We ran r2SCAN on a $\mathrm{Be_{Ga}}$-$\mathrm{F_{i}}$ pair in alpha-gallium nitride (charge -1, Cs symmetry, local vibrational mode: the 4th highest of 7, in a phonon gap) (remark: its lab check passed, but had no case like this) and found that its harmonic frequency is 517 cm⁻¹ and its harmonic vibrational frequency with one ¹⁴N atom 1.81 Å from the defect's Be replaced by ¹⁵N is 515 cm⁻¹.
When $\mathrm{C_{i}}$ in carbon [Fd$\bar{3}$m, #227] (charge -2, Cs symmetry, local vibrational mode: the 2nd highest of 3 found about its light atoms) is calculated with PBEsol at r2SCAN's lattice (remark: the structure may be metastable in r2SCAN), the harmonic frequency is 1574 cm⁻¹.
We ran r2SCAN+rVV10 on the band of the antisymmetric C-H stretch of CH3 bonded to C (the highest in wavenumber of 3 such; 2 modes per cell) at the reacting site after the step ZnEt2 → ZnEt* + Et* on clean (111) surface of rhodium (1.0 nm² cell) (remark: such values missed their lab check in r2SCAN+rVV10; the product may have lower forms) and found that its intensity-weighted harmonic frequency ΣI_iω_i/ΣI_i is 3037 cm⁻¹, its Morse-corrected vibrational frequency is 2904 cm⁻¹ and its harmonic wavenumber after deuteration (H → D) is 2247 cm⁻¹.
We ran rev-vdW-DF2 on the band of the Si-O stretch of O bonded to Hf and Si (mixed with the Hf-O stretch of O bonded to Hf and Si; one mode per cell) at the reacting site after the step O-H* + HfI4 → O-HfI3* + HI on α-cristobalite SiO2(101) with 4.9 single silanols per nm² (1.6 nm² cell) (remark: such values missed their lab check in r2SCAN+rVV10; the product may have lower forms) and found that its harmonic vibrational frequency is 989 cm⁻¹.
We ran HSE06 at r2SCAN's lattice on a $\mathrm{C_{O}}$-$\mathrm{Ga_{In}}$ pair in bixbyite indium oxide [Ia$\bar{3}$, #206] (charge +4, C1 symmetry, local vibrational mode: the highest of 3 found about its light atoms, an asymmetric O-C-O stretch) (remark: its lab check passed, but had no case like this; the defect has a further local mode, which wasn't calculated) and found that its harmonic frequency is 1525 cm⁻¹.
When a $\mathrm{F_{O}}$-$\mathrm{H_{i}}$ pair in alpha-quartz germanium dioxide [P3$_{1}$21, #152] (charge 0, C1 symmetry, local vibrational mode: the 2nd highest of 3, mainly a stretch of Ge-F, in a phonon gap) is calculated with HSE06 at r2SCAN's lattice (remark: its lab check passed, but had no case like this), the harmonic frequency is 688 cm⁻¹.
We ran r2SCAN+rVV10 on the band of the Mo-Cl stretch of Cl bonded to Mo (mixed with the wag of NH2 bonded to Si; motion of the slab's own bonds; 2 modes per cell) at the reacting site after the step N-H* + MoO2Cl2 → N-MoO2Cl* + HCl on Si(100)-(2×1), with one NH2 and one H on each dimer, and every NH2 on the same side of the row (1.2 nm² cell) (remark: the product may have lower forms) and found that its intensity-weighted harmonic frequency ΣI_iω_i/ΣI_i is 424 cm⁻¹.
We ran HSE06 at r2SCAN's lattice on Si on Ga's site next to Si on Ga's site in zinc-blende GaP [F-43m] (charge +1, C2v symmetry, local vibrational mode: the 3rd highest of 6, shared by the defect's Si and Si) and found that its vibrational wavenumber in the harmonic approximation using a cell with 64 sites and a single k point is 462 cm⁻¹.
We ran rev-vdW-DF2 on the band of the Hf-O stretch of OH bonded to two Hf (mixed with the bend of OH bonded to two Hf; 2 modes per cell) at the reacting site after the step O-H* + TaCl5 → O-TaCl4* + HCl on HfO$_{2}$($\bar{1}$11) (monoclinic, hydroxylated, terminal OH 2.3/nm², bridging OH 2.3/nm²) (1.3 nm² cell) (remark: such values missed their lab check in r2SCAN+rVV10; the product may have lower forms; less sure, as it couples to atoms that were held) and found that its intensity-weighted harmonic frequency ΣI_iω_i/ΣI_i is 500 cm⁻¹.
We ran rev-vdW-DF2 on the band of the torsion of CH3 bonded to N (3 modes per cell) at the reacting site after the step Hf(NMe2)4 → Hf(NMe2)3* + NMe2* on clean (111) surface of aluminum (1.1 nm² cell) (remark: such values missed their lab check in r2SCAN+rVV10; the product may have lower forms) and found that its intensity-weighted harmonic frequency ΣI_iω_i/ΣI_i is 325 cm⁻¹.
We ran rev-vdW-DF2 on the band of the O-H stretch of OH bonded to two Zn (one mode per cell) at the reacting site before the step O-H* + Si(OEt)4 → O-Si(OEt)3* + EtOH on OH-terminated amorphous InGaZnO$_{4}$ (6.9 OH nm⁻²) (1.2 nm² cell) (remark: such values missed their lab check in r2SCAN+rVV10; one small patch, and a learned potential made the glass) and found that its harmonic vibrational frequency is 3678 cm⁻¹.
When a $\mathrm{C_{O}}$-$\mathrm{Hf_{Zr}}$ pair in baddeleyite (zirconia) (charge +4, at a 3-fold site of O, C1 symmetry, local vibrational mode: the 2nd highest of 3, an asymmetric O-C-O stretch) is calculated with RPBE at r2SCAN's lattice (remark: its lab check passed, but had no case like this; the structure may be metastable in r2SCAN), the harmonic frequency is 1159 cm⁻¹.